{"compound": "Zr6ON2", "space_group": "Pnnm", "method": "DFT (r2SCAN)", "calculated electronic band gap [eV]": 0.00}